First-principles data

We ran a tunnelling model on r2SCAN (VASP, unrelaxed) on P in a void of the film (site 1, with 1 Ti, 3 Ge and 3 Si as neighbours) at a contact of amorphous Ti0.50(Si,Ge)0.50 on Si0.5Ge0.5, wide sample 3 and found that its log10 of the contact resistivity in Ω cm² is -9.06. We ran PET-MAD (a learned potential) on a Σ5(310) grain boundary in Cu with O in hole 1, in a 2-fold cell and found that its segregation energy per defect is -0.838 eV and its excess volume is 0.402 Å. We ran PET-MAD (a learned potential) on beryllium diffusion via the O–Si⁴⁺–O path around site 21 (∠Si–O–Si = 150° and 141°) in Si(001)/SiO2 interface model B and found that its energy change in the hop is -0.645 eV and its migration barrier is 1.08 eV. We ran PET-MAD (a learned potential) on H migration in the +1 charge state along the O–Si⁴⁺–O path at a thick Si(001)/SiO2 interface (model D, around site 16, Si–O–Si angles 131° and 139°) and found that its formation energy relative to the atom in crystalline Si and a host with the same charge is -0.368 eV and its energy change in the hop is 0.571 eV. We ran PET-MAD (a learned potential) on the Ru (20-21) grain boundary with substitutional S at the loose site and found that its segregation energy per defect is -0.108 eV and its excess volume is 0.779 Å. When the Rh Σ11(113) grain boundary with B substituted at the tight site is calculated with r2SCAN (VASP, on a learned potential's structure, coarse mesh), the segregation energy per defect is -0.4 eV and the boundary energy is -0.0425 J/m². When substitutional B on Si site 2 (1 Ti, 1 Ge and 2 Si neighbors) in plane 2 of the amorphous Ti0.50(Si,Ge)0.50/Si0.5Ge0.5 interface (sample 6) is calculated with PET-MAD (a learned potential, unrelaxed), the segregation energy from the bulk is 0.0971 eV. When a Σ13(320) grain boundary in molybdenum with sulfur replacing the host atom at the compressed site is calculated with LDA (SIESTA, on a learned potential's structure, single-ζ), the specific resistance is 0.7916 fΩ m². When atomic oxygen on the Th(111) surface is calculated with BEEF-vdW (VASP), the O adsorption energy at 1/4 ML is -5.34 eV, the change in work function at 1/4 ML is -0.0055 eV and the upright O vibration at 1/4 ML is 341 cm⁻¹. When sample 13 of Si0.5Ge0.5 contacted by amorphous Ti0.50(Si,Ge)0.50 with the Si atom at site 1 of plane 5 (adjacent to 3 Ge and 1 Si) replaced by As is calculated with r2SCAN (VASP, relaxed), the segregation energy from the bulk is -0.543 eV, the shift of the electron barrier is -0.835 eV and the volume added by the dopant is 4.36 Å³. We ran PET-MAD (a learned potential, unrelaxed) on In for Si in plane 1 (site 1, with 1 Hf and 4 Si as neighbours) at a contact of amorphous Hf0.50Si0.50 on Si, sample 4 and found that its segregation energy from the bulk is -0.684 eV. When aluminum migrating across the O–Si(IV)–O unit around site 76 in SiO2 glass (model A, 137° and 158° Si–O–Si bridges) is calculated with DFT-HSE06, the formation energy relative to the atom in crystalline Si is 1.99 eV, the energy change in the hop is 1.65 eV and the migration barrier is 1.65 eV.